Ba2MgAlBO6 [R3m]
functional: HSE06 hybrid DFT
remark: doubtful: it includes the strain energy of another functional's geometry
mixing enthalpy with respect to R-3m Ba2MgB2O6 and R-3m Ba2MgAl2O6: 16.27 meV atom⁻¹